{"formula": "LiGaAs4", "sg": "P41", "xc": "r2SCANh", "net magnetization [μB per atom]": 0.00}
{"formula": "Ti10Ta5C12", "sg": "P31m", "xc": "r2SCAN", "shear modulus [GPa]": 180, "E-modulus [GPa]": 436}
{"formula": "Rb3Ca2VMo2O12", "sg": "C2/c", "xc": "r2SCAN", "mass per unit volume [g/cm³]": 3.42, "signed distance to the hull of all other phases (positive above) [meV per atom]": 29, "cohesive energy of the solid [eV per atom]": 5.41}
{"formula": "elpasolite Cs2NaErF6", "case": "(210)-oriented surface", "xc": "r2SCAN", "specific surface energy [J/m2]": 0.45}
{"formula": "ordered HgTe0.25Se0.25S0.5", "sg": "I-42m", "xc": "r2SCAN+rVV10", "daylight transmittance at a film thickness of 10 nm [%]": 47, "LSPR quality factor −ε′/ε″ (λ = 633 nm)": 0.00, "reflectance (633 nm) [%]": 32, "reflectivity difference ΔR between polarisations at λ = 633 nm [points]": 1}
{"formula": "AgGaSnSiP4", "sg": "Pc", "xc": "r2SCAN", "net magnetization [μB per atom]": 0.00}
{"formula": "Nb3Sb2Te5", "sg": "I-43m", "xc": "HSE06", "computed bandgap energy [eV]": 1.26}
{"formula": "PdTl", "sg": "P6_3/mmc", "xc": "r2SCAN", "net magnetization [μB per atom]": 0.00}
{"formula": "ZrTiRu3RhAlSi", "sg": "R3m", "case": "temperature: 300", "xc": "r2SCAN", "τ_4ph⁻¹/τ_tot⁻¹ for heat-carrying modes (r2SCAN-BTE, T = 300 K) [%]": 3.0, "thermal-conductivity-weighted median phonon mean free path at 300 K from r2SCAN BTE calculations [nm]": 37.9}
{"formula": "bixbyite-type Sm2O3", "xc": "the free ion's multiplets", "theoretical free-ion effective moment per f ion at 300 K [μB]": 1.6}
{"formula": "Sc5Tc3B4", "sg": "Pmmm", "xc": "r2SCAN", "bulk elastic modulus [GPa]": 139}
{"formula": "Tl2Pd3Se4", "sg": "P2_1/c", "xc": "HSE06", "computed bandgap energy [eV]": 0.00}
{"formula": "MgZn4InAlO8", "sg": "P2/m", "xc": "r2SCAN", "mass per unit volume [g/cm³]": 5.34, "cohesive energy of the solid [eV per atom]": 4.55}
{"formula": "LiNi8O9", "sg": "R-3", "xc": "r2SCAN", "bulk elastic modulus [GPa]": 200}
{"formula": "spinel Mg2GeO4", "case": "temperature: 300", "xc": "Boltzmann equation in r2SCAN", "directionally averaged lattice thermal conductivity κ_L at 300 K from the r2SCAN phonon BTE [W/(m·K)]": 34.13, "r2SCAN BTE phonon thermal conductivity κ_ph in the direction of poorest heat conduction at 300 K [W/(m·K)]": 34.13, "κ_ph anisotropy ratio (max/min, 300 K, r2SCAN-BTE)": 1.00, "average relative linewidth ⟨Γ/ω⟩ at 300 K from the r2SCAN phonon Boltzmann equation [%]": 0.80, "fraction of the phonon thermal conductivity carried by interband tunneling at 300 K (r2SCAN BTE) [%]": 2.00}
{"formula": "BeGaBO4", "sg": "I-4", "xc": "r2SCAN", "signed distance to the hull of all other phases (positive above) [meV per atom]": 23}
{"formula": "Hf2Be2C3", "sg": "R-3m", "xc": "r2SCAN", "mass per unit volume [g/cm³]": 9.61, "signed distance to the hull of all other phases (positive above) [meV per atom]": 46, "cohesive energy of the solid [eV per atom]": 6.86, "N(E_F) [per eV per atom]": 0.08}
{"formula": "HfNbN2", "sg": "R-3m", "xc": "r2SCAN", "mass per unit volume [g/cm³]": 11.10, "signed distance to the hull of all other phases (positive above) [meV per atom]": 100, "cohesive energy of the solid [eV per atom]": 7.12, "N(E_F) [per eV per atom]": 0.32}
{"formula": "La2SiO5", "sg": "P21/c", "xc": "r2SCAN", "volume [Å3/atom]": 14.7}
{"formula": "Mg2AsI3Br4", "sg": "P-3", "xc": "r2SCAN", "computed Kane energy at the minimum direct band gap [eV]": 0.32}
{"formula": "TbGaH2", "sg": "Cmcm", "xc": "r2SCAN", "mass per unit volume [g/cm³]": 7.96, "N(E_F) [per eV per atom]": 0.104}
{"formula": "ScInS2", "sg": "P6_3/mmc", "xc": "a photodiode's simulation (drift-diffusion, with HSE06's gap and carriers and r2SCAN's spectrum)", "remark": "for evenly absorbed light, since the calculation absorbs none", "photodiode saturation current density [A/cm²]": 10567.8}
{"formula": "Mg4CdS5", "sg": "I-4m2", "xc": "r2SCAN", "shear modulus [GPa]": 20, "E-modulus [GPa]": 54}
{"formula": "ZnNi2O3", "sg": "P-3m1", "case": "temperature: 300", "xc": "r2SCAN", "remark": "without scattering by spins", "phonon thermal conductivity κ_ph in the direction where it is highest, from the Boltzmann equation with r2SCAN at 300 K [W/(m·K)]": 13.61, "mean κ_lat at 300 K with no phonon–isotope scattering (r2SCAN phonon BTE) [W/(m·K)]": 13.74, "r2SCAN phonon thermal conductivity in the a direction at 300 K from Boltzmann transport theory [W/(m·K)]": 13.61, "κ_ph(300 K) parallel to b from the Peierls–Boltzmann equation at the r²SCAN level [W/(m·K)]": 13.61, "κ_ph ∥ c (300 K, BTE, r2SCAN) [W/(m·K)]": 13.02}
{"formula": "Hf4Zr6Rh9AuPb2Bi8", "sg": "P-4", "xc": "r2SCAN", "E_form [eV per atom]": -0.73}
{"formula": "zinc-blende GaN", "sg": "F-43m", "case": "temperature: 300, grain: 20", "xc": "PBEsol", "maximum directional κ_lat at T = 300 K from the phonon BTE with PBEsol force constants [W/(m·K)]": 215.42, "PBEsol-BTE mean phonon thermal conductivity at 300 K neglecting phonon-isotope scattering [W/(m·K)]": 303.23, "4ph share of the total scattering rate of heat-carrying phonons in a PBEsol phonon BTE calculation at 300 K [%]": 6.8, "Λ_50 (PBEsol phonon BTE, 300 K) [nm]": 282.2, "a-axis lattice thermal conductivity at 300 K (BTE, PBEsol) [W/(m·K)]": 215.42, "b-axis lattice thermal conductivity κ_lat at 300 K (PBEsol, phonon BTE) [W/(m·K)]": 215.42, "experimental value": "GaN (P63mc): thermal conductivity = 2 W/(cm K) (single crystal, 1e+18 carriers per cm³, in the basal plane, 298 K, n-type, laser flash)"}
{"formula": "Th5Sn3B", "sg": "P6_3/mcm", "xc": "PBEsol", "E_form [eV per atom]": -0.53}
{"formula": "YPaO4", "sg": "I4_1/amd", "xc": "r2SCAN", "mass per unit volume [g/cm³]": 8.26, "signed distance to the hull of all other phases (positive above) [meV per atom]": -156, "cohesive energy of the solid [eV per atom]": 7.66}
{"formula": "rhombohedral LaOF", "xc": "HSE06", "computed lowest direct bandgap [eV]": 5.85}
{"formula": "Ta3NbMo2C2N4", "sg": "P3m1", "xc": "r2SCAN, with independent particles", "extinction coefficient k of the film at 365 nm": 2.24, "index of refraction of the film at 365 nm": 4.04}
{"formula": "Th2C3", "sg": "I-43d", "xc": "r2SCAN", "shear modulus [GPa]": 87, "E-modulus [GPa]": 218}
{"formula": "alpha-SmB3O6", "xc": "r2SCAN", "remark": "4f moments left out", "net magnetization [μB per atom]": 0.00}